Calculated properties

Compound	System	Functional	Remark	Result
amorphous InGaZnO4	Zn atom (bonded to 4 O at 1.93 to 2.06 Å), defect-free, quenched sample 8	r2SCAN with semicore states	such values missed their lab check; a learned potential made the glass; the sign means little, as η is near 1	QCC C_Q for Zn-67 26.7 MHz
clean Ru(0001)	ordered monolayer of the alcohol C18H38O (R-OH → RO* + ½ H2, R = octadecyl), 4.54 molecules/nm², 2 per cell	BEEF-vdW on rev-vdW-DF2 geometries	not checked against measurements	energy change per molecule on reaction of the gas with the uncoated surface (negative if energy is released) -1.50 eV; work function Φ of the uncoated substrate 5.23 eV